crystal	functional	remark	result
crystalline CrNi on amorphous ZrO2	r²SCAN	a learned potential made the glass	work function of the separated electrode 4.660 eV; work of separation W_sep without relaxation 2.951 J/m²
Al2O3 with a crystalline AlNb metal gate, with 7 interfacial O atoms per nm²	r²SCAN	a learned potential made the glass	work function of the separated electrode 4.306 eV; work of separation W_sep without relaxation 2.096 J/m²
HfO2 with a crystalline Mo3TaC4 metal gate, with 4.5 interfacial O atoms per nm²	r²SCAN	a learned potential made the glass	work function of the separated electrode 5.529 eV
HfO2 with a Cu3Co metal gate	r²SCAN	a learned potential made the glass	work function of the separated electrode 4.265 eV; work of separation W_sep without relaxation 1.390 J/m²
Al2O3 with a crystalline Cu3Ta metal gate	r²SCAN	a learned potential made the glass	work function of the separated electrode 4.278 eV; work of separation W_sep without relaxation 2.311 J/m²
crystalline IrNi on amorphous ZrO2 with 7 O/nm² between them	r²SCAN	a learned potential made the glass	work function of the separated electrode 6.283 eV; work of separation W_sep without relaxation 1.979 J/m²
ZrO2 with a HfPd metal gate	r²SCAN	a learned potential made the glass	work function of the separated electrode 3.688 eV; work of separation W_sep without relaxation 3.544 J/m²
ZrO2 with a largely disordered Ca3Ru metal gate, with 4.5 interfacial O atoms per nm²	r²SCAN	a learned potential made the glass	work function of the separated electrode 2.970 eV
Al2O3 with a largely disordered TlV metal gate, with 2 interfacial O atoms per nm²	r²SCAN	a learned potential made the glass	work function of the separated electrode 4.068 eV; work of separation W_sep without relaxation 1.704 J/m²
ZrO2 with a largely disordered OsZr metal gate, with 7 interfacial O atoms per nm²	r²SCAN	a learned potential made the glass	work function of the separated electrode 4.120 eV
Al2O3 with a crystalline TaAlN2 metal gate, with 4.5 interfacial O atoms per nm²	r²SCAN	a learned potential made the glass	work function of the separated electrode 5.655 eV
largely disordered Zn3Os on amorphous HfO2 with 4.5 O/nm² between them	r²SCAN	a learned potential made the glass	work function of the separated electrode 5.013 eV
HfW on amorphous ZrO2	r²SCAN	a learned potential made the glass	work function of the separated electrode 3.555 eV; work of separation W_sep without relaxation 4.083 J/m²
Ir3Sr on amorphous HfO2	r²SCAN	a learned potential made the glass	work function of the separated electrode 2.561 eV; work of separation W_sep without relaxation 2.302 J/m²
crystalline Pd3V on amorphous ZrO2	r²SCAN	a learned potential made the glass	work function of the separated electrode 4.568 eV; work of separation W_sep without relaxation 2.332 J/m²
Al2O3 with an YZr metal gate	r²SCAN	a learned potential made the glass	work function of the separated electrode 2.853 eV; work of separation W_sep without relaxation 3.931 J/m²
HfSiO4 with a crystalline AgTi metal gate, with 7 interfacial O atoms per nm²	r²SCAN	a learned potential made the glass	work function of the separated electrode 4.397 eV; work of separation W_sep without relaxation 2.543 J/m²
ZrO2 with a crystalline V3WN4 metal gate, with 4.5 interfacial O atoms per nm²	r²SCAN	a learned potential made the glass	work function of the separated electrode 6.048 eV
Al2O3 with a largely disordered RuZr metal gate, with 2 interfacial O atoms per nm²	r²SCAN	a learned potential made the glass	work function of the separated electrode 3.472 eV; work of separation W_sep without relaxation 3.623 J/m²
HfSiO4 with a largely disordered Pb3Ru metal gate, with 2 interfacial O atoms per nm²	r²SCAN	a learned potential made the glass	work function of the separated electrode 4.024 eV; work of separation W_sep without relaxation 0.723 J/m²
HfO2 with a W3Ba metal gate	r²SCAN	a learned potential made the glass	work function of the separated electrode 2.406 eV; work of separation W_sep without relaxation 1.996 J/m²
CdOs on amorphous HfO2	r²SCAN	a learned potential made the glass	work function of the separated electrode 3.907 eV; work of separation W_sep without relaxation 0.651 J/m²
AlNi on amorphous Al2O3	r²SCAN	a learned potential made the glass	work function of the separated electrode 4.272 eV; work of separation W_sep without relaxation 1.439 J/m²
HfSiO4 with a largely disordered Ca3Zr metal gate, with 4.5 interfacial O atoms per nm²	r²SCAN	a learned potential made the glass	work function of the separated electrode 2.830 eV